Simulation summary

WC predicts that CuGa2SbSe2 (No. 119) has a calculated band gap of 0.00 eV.